Crystal & Space group & System & Functional & Remark & Result \\
\hline
Mg2AgAuSb2 & #115 & - & WC & doubtful: it includes the strain energy of another functional's geometry & energy of mixing ΔE_mix (reference states: MgAgSb and MgAuSb, both in space group F-43m) 1.486 meV per atom \\
antifluorite Mg2Sn & Fm-3m & -1.5% biaxial strain in the (001) plane & PET-MAD-S 1.6 (machine-learned potential) & - & softest optical mode frequency at q = 0 (negative if unstable) 194.5 cm⁻¹ \\